Calculated properties

We ran DFT-r2SCAN on Al3Zn4CuLa2 (No. 115) and found that its electronic DOS in a window of about ±0.4 eV centered on the Fermi energy is 0.457 states/eV per atom.
When NiB (nickel monoboride) (No. 15) is calculated with DFT (LDA), the electronic DOS in a window of about ±0.4 eV centered on the Fermi energy is 0.480 states/eV per atom.
When a neutral nitrogen monovacancy (VN) (site 1 of 5) in TiHf5CN5 (No. 6) (24-atom simulation cell) is calculated with r2SCAN+SOC, the electronic DOS in a window of about ±0.4 eV centered on the Fermi energy is 0.316 states/eV per atom.
When neutral oxygen at an interstitial site (O_i) in Al5InN5P (No. 156) (48-atom simulation cell) is calculated with DFT-HSE06, the electronic DOS in a window of about ±0.4 eV centered on the Fermi energy is 0.027 states/eV per atom.
We ran TM on a neutral lanthanum monovacancy (VLa) in Ag3Pt2La (No. 191) (36-atom simulation cell) and found that its electronic DOS in a window of about ±0.4 eV centered on the Fermi energy is 0.353 states/eV per atom.
We ran DFT-PBEsol on In4Sb3Se (I-42m) and found that its electronic DOS in a window of about ±0.4 eV centered on the Fermi energy is 0.300 states/eV per atom.
When a neutral rhodium monovacancy (VRh) (next to 12 Rh) in Rh7W (No. 225) (32-atom simulation cell) is calculated with DFT-PBEsol, the electronic DOS in a window of about ±0.4 eV centered on the Fermi energy is 1.069 states/eV per atom.
When a neutral indium monovacancy (VIn) in In2Y6O (No. 225) (36-atom simulation cell) is calculated with DFT-r2SCAN, the electronic DOS in a window of about ±0.4 eV centered on the Fermi energy is 0.934 states/eV per atom.
When Pt4TiSe10 (No. 164) is calculated with TM, the electronic DOS in a window of about ±0.4 eV centered on the Fermi energy is 0.259 states/eV per atom.
We ran HSE12s on osmium incorporated on the iron sublattice (OsFe) in Fe4MnSc (No. 216) (on 1 of 16 sublattice sites) (remark: doubtful: the run may have ended in a false, metastable or unconverged electronic or spin state) and found that its electronic DOS in a window of about ±0.4 eV centered on the Fermi energy is 0.536 states/eV per atom, its spin polarisation in the vicinity of the Fermi level is -34.88 %, its total magnetization of the cell is 61.71 μB and its max. atomic spin moment m_s is 4.497 μB.
When RuFe2Al3 (P4/mmm) is calculated with LDA (VWN), the electronic DOS in a window of about ±0.4 eV centered on the Fermi energy is 0.937 states/eV per atom, the spin polarisation in the vicinity of the Fermi level is -44.26 % and the max. atomic spin moment m_s is 1.180 μB.
We ran AM05 on neutral interstitial yttrium (Y_i) in CuAuPdY3Mg3 (No. 143) (27-atom simulation cell) (remark: doubtful: a label or description may not fit the structure that was computed) and found that its electronic DOS in a window of about ±0.4 eV centered on the Fermi energy is 0.700 states/eV per atom.
We ran DFT-r2SCAN on a neutral titanium monovacancy (v_Ti) in Mo3V4Ti (No. 123) (32-atom simulation cell) and found that its electronic DOS in a window of about ±0.4 eV centered on the Fermi energy is 1.164 states/eV per atom.
We ran SCAN+rVV10 on Ta5MoIr6 (Cm) (close pair) and found that its electronic DOS in a window of about ±0.4 eV centered on the Fermi energy is 0.671 states/eV per atom.
When a neutral oxygen monovacancy (VO) (next to 1 Ti) in FeTiK2O6 (No. 99) (40-atom simulation cell) is calculated with DFT-PBEsol, the electronic DOS in a window of about ±0.4 eV centered on the Fermi energy is 0.266 states/eV per atom, the spin polarisation in the vicinity of the Fermi level is 9.93 %, the total magnetization of the cell is 12.15 μB and the max. atomic spin moment m_s is 2.899 μB.
We ran OFR2 on Ag substituting for Rh (next to 8 Pt and 4 Rh) in Rh3Pt4Pd (C2/m) (1 in 12) and found that its electronic DOS in a window of about ±0.4 eV centered on the Fermi energy is 1.548 states/eV per atom.
When a neutral Zn-on-Cu antisite in HfCuZn (P-6m2) (36-atom cell) is calculated with r2SCAN+SOC, the electronic DOS in a window of about ±0.4 eV centered on the Fermi energy is 0.684 states/eV per atom.
When Ga2Mg5Ba (No. 71) is calculated with DFT-r2SCAN, the electronic DOS in a window of about ±0.4 eV centered on the Fermi energy is 0.377 states/eV per atom.
When Ni7PdPtFe3 (No. 25) is calculated with r2SCAN+rVV10, the electronic DOS in a window of about ±0.4 eV centered on the Fermi energy is 0.622 states/eV per atom, the spin polarisation in the vicinity of the Fermi level is -57.29 % and the max. atomic spin moment m_s is 3.354 μB.
When lead incorporated on the magnesium sublattice (PbMg) (12-fold site) in Ga3LaMg9 (No. 2) (on 1 of 18 sublattice sites) is calculated with DFT-PBEsol, the electronic DOS in a window of about ±0.4 eV centered on the Fermi energy is 0.423 states/eV per atom.
We ran r2SCAN+SOC on Pb substituting for Zr in Zr6BI12 (R-3) (1 in 12) (remark: doubtful: the average over energy may be far from the value at the Fermi level itself, and can even change the other way) and found that its electronic DOS in a window of about ±0.4 eV centered on the Fermi energy is 0.101 states/eV per atom.
We ran DFT-r2SCAN on manganese incorporated on the copper sublattice (MnCu) in GaCuTi4N2 (No. 187) (on 1 of 4 sublattice sites) and found that its electronic DOS in a window of about ±0.4 eV centered on the Fermi energy is 0.516 states/eV per atom, its spin polarisation in the vicinity of the Fermi level is -1.83 %, its total magnetization of the cell is 3.443 μB and its max. atomic spin moment m_s is 3.913 μB.
We ran DFT-PBEsol on a neutral copper monovacancy (VCu) (next to 2 Au, 6 Cu and 4 Pt) in Cu5AuPt2 (No. 139) (32-atom simulation cell) and found that its electronic DOS in a window of about ±0.4 eV centered on the Fermi energy is 0.479 states/eV per atom.
When titanium incorporated on the tantalum sublattice (TiTa) in Ni2TaMg (No. 123) (on 1 of 8 sublattice sites) is calculated with HSE12, the electronic DOS in a window of about ±0.4 eV centered on the Fermi energy is 0.304 states/eV per atom.